Calculated properties

N12-SX run on cubic Ir1 Sb1 Te1 [P213, No. 198], (0 0 1) face, thickness t = 12.8 Å (remark: doubtful: it includes the strain energy of another functional's geometry) finished: surface energy σ = 1.2 J/m2
r²SCAN run on TiPtGe2 [Pmc21] finished: D(E) averaged from about 0.2 eV below to about 0.2 eV above EF = 0.498 states/eV per atom
r²SCAN run on orthorhombic Ge4 La2 Pd3 Zn1 [C222, No. 21], tin replacing germanium (SnGe) (site 2 of 3), 1 of 12 replaced finished: unit-cell parameter a = 6.141 angstrom, b = 6.152 angstrom, lattice parameter c = 10.46 angstrom, average nearest-neighbor distance at the 4-coordinate dopant site = 2.639 angstrom, volume change per atom = 1.308 %
HISS run on tetragonal Fe4 P2 Sc1 [P42/mnm, No. 136], (0 0 1) face, thickness t = 8.8 Å (remark: doubtful: it includes the strain energy of another functional's geometry) finished: surface energy σ = 1.3 J/m2
TM run on orthorhombic Al6 Nb1 Ti5 [Immm, No. 71], zinc replacing aluminum (ZnAl) (next to 4 Al, 2 Nb and 6 Ti), 1 of 18 replaced finished: D(E) averaged from about 0.4 eV below to about 0.4 eV above EF = 0.796 states/eV per atom
HSE12s+SOC run on Ba1 In1 Pd1 Sn2, (100) film, thickness ≈ 10 Å, indices referred to the ordered cell, Cd substituted for the outermost In (remark: doubtful) finished: D(E) averaged from about 0.2 eV below to about 0.2 eV above EF = 0.319 states/eV per atom
HSE run on NbNi [P4/nmm] finished: D(E) averaged from about 0.4 eV below to about 0.4 eV above EF = 0.511 states/eV per atom
r²SCAN run on ZrPt6Sn [P4/mmm], Si substituting for Sn, 1 in 4 finished: D(E) averaged from about 0.4 eV below to about 0.4 eV above EF = 0.300 states/eV per atom